Calculated properties

VTe4 in P4/mcc by PBEsol → lattice constant a 6.373 Å, lattice constant c 6.670 Å, density 6.882 g/cm³, mean distance to the nearest neighbour 2.776 Å, shortest distance between two atoms 2.776 Å
alpha-Ta₂C in P3̄m1, Bi at the Ta position (Bi_Ta), 1/18 substitution by r2SCAN → lattice constant a 3.112 Å, lattice constant c 5.023 Å, mean distance from the doped site to its 3 nearest neighbours 2.534 Å, change in volume per atom 1.738 %